First-principles data

WP4O12 [C2/c, no. 15] / r²SCAN+U / average electron effective mass: 15.00 mₑ
Y2H2BrCl3 [P3m1, no. 156] / r²SCAN+rVV10 / average electron effective mass: 2.40 mₑ